First-principles data

Ti4VN5 in R-3m, +2.25% biaxial strain in the (11-20) plane, other dimensions held | DFT (LDA) | computed band gap 0.00 eV